Computed values

With PBEsol on r²SCAN+rVV10 geometries, we obtain for a freestanding (101)-oriented tetragonal Hf₀.₅Zr₀.₅O₂ (P42/nmc) thin film with a thickness of 6 cation layers (hkl for a, b, c = 3.6, 3.6, 5.2 Å, Hf and Zr on alternating planes, no adsorbates, 2 Dy_Hf and 1 V_O in each 45 Å² surface cell, dopants in cation layer 1) (remark: not checked against measurements; the doped film is only metastable) a solution energy (taking up bixbyite Dy2O3 and giving off monoclinic HfO2) of -0.779 eV per Dy and a change on doping in the vacuum-level step (face near the dopants minus far face) of -0.14 eV.